DFT results

Within r2SCAN meta-GGA, an O atom (bonded to 1 Ga and 3 Zn; 2.94 Å from the defect) at an O vacancy holding one H (charge +1; as H on metal; the missing O was bonded to 1 In, 1 Ga and 1 Zn; nearest metals Zn at 1.8 Å, In at 2.0 Å, Ga at 2.8 Å, Zn at 3.0 Å and Zn at 3.3 Å) in amorphous InGaZnO4 of low density (5.24 g/cm³) (remark: such values missed their lab check; a learned potential made the glass; the structure isn't a minimum in HSE06) is found to have a quadrupole coupling C_Q of ¹⁷O of 3.05 MHz and a field-gradient asymmetry η of 0.39.